First-principles data

HSE06 on r2SCAN geometries run on amorphous In-Ga-Zn oxide (In:Ga:Zn = 3:1:2), O atom (bonded to 3 In and 1 Zn; 2.55 Å from the defect) at interstitial H (charge -1; as H on metal; nearest metals Zn at 1.7 Å, In at 1.9 Å, In at 2.8 Å, Zn at 3.0 Å and Zn at 3.2 Å) (remark: such values missed their lab check; a learned potential made the glass; usually not the lowest form at this charge; includes a lasting rearrangement of the glass) finished: C_Q (e²qQ/h) of ¹⁷O = 1.74 MHz